Simulation summary

When the reaction O-AlMe(OiPr)* + O3 → O-Al(OiPr)(OOOMe)* (oxidant's insertion; following O-H* + AlMe2(OiPr) → O-AlMe(OiPr)* + CH4; the grafted Al is bonded to one O and one OH of the surface) on hydroxylated α-Al₂O₃ substrate, (0001) face, bridging OH site density 15.3 nm⁻² (1.37 nm² slab cell) is calculated with rev-vdW-DF2//r2SCAN+rVV10 (remark: not checked against measurements; a barrierless path may exist; a higher saddle may lie on the way; a lower path may exist; its electronic state is in doubt; one determinant describes ozone poorly; the saddle covers only a later part of the step; the saddle covers only part of the step; the saddle may be that of another motion), the ΔE‡_rev is 2.33 eV.

We ran HSE06-D3(BJ)//r2SCAN+rVV10 with a ωB97M-V cluster correction on the etch step (*N)2SiCl2 + HF(g) → (*N)SiCl2F + *NH (HF breaking the Si-N back bond; once the site has reacted with 1 HCl; the site also has a dative bond to *NH2) on Cl/NH-terminated β-Si₃N₄(0001) (6.0 Cl/nm², 6.0 NH/nm²) (periodic slab with a lateral area of 1.50 nm²) (remark: r2SCAN+rVV10 missed its lab check on barriers; a barrierless path may exist; includes the relief of any strain from the step before; other bonds change too) and found that its backward activation energy E_a,b is 2.47 eV.

We ran r2SCAN+rVV10 on the reaction SiH4(g) + Cl* → SiH3* + HCl(g) (exchange with a surface group; the two bonds swap partners) at a surface Ge atom next to Si on Si(001)-(2×1):Cl (2.36 nm² slab cell) (remark: not checked against measurements; a higher saddle may lie on the way; other bonds change too; the saddle covers only a later part of the step; the saddle covers only part of the step) and found that its reverse activation barrier measured from the adsorbed final state is 1.13 eV.

We ran HSE06-D3(BJ)//r2SCAN+rVV10 with a ωB97M-V cluster correction on the etch step (*Ge)Ge(OH)3 + H2O(g) + NH3(g) → *GeH + Ge(OH)4(g) + NH3(g) (H2O breaking the last Ge-Ge back bond, with NH3 as the proton's relay; once the site has reacted with 2 H2O) on hydrogen-passivated Ge(100)-2×1 surface with one hydrogen atom on each dimer atom (periodic slab with a lateral area of 1.28 nm²) (remark: r2SCAN+rVV10 missed its lab check on barriers; may include the relief of strain in an etched pit) and found that its E(TS) − E(adsorbed products) is 0.53 eV.

We ran rev-vdW-DF2//r2SCAN+rVV10 on the etch step (*NH)(*O)2SiF + HF(g) + NH3(g) → (*O)2SiF2···*NH2 + NH3(g) (HF adding across the Si-N back bond, with NH3 as the proton's relay; NH in place of one of the site's O neighbours) on α-cristobalite SiO₂(101) with 4.9 single Si-OH groups per nm² (lateral cell area of 1.63 nm²) (remark: r2SCAN+rVV10 missed its lab check on barriers; a higher saddle may lie on the way; the saddle covers only a later part of the step; the saddle covers only part of the step) and found that its reverse barrier from an intermediate is 0.15 eV.

When a Si dangling bond (backed by three O) near the interface of SiO2 on Si0.75Ge0.25(110) strained to Si (4.3 Å into the amorphous SiO2 from interface 2, total charge 0, reaction: Si-H + HF → Si-F + H2) is calculated with DFT-r2SCAN (remark: one path at one site in one model; the products have a lower arrangement; not checked against measurements), the energy of the transition state relative to the final state is 2.45 eV and the reaction energy is -0.88 eV.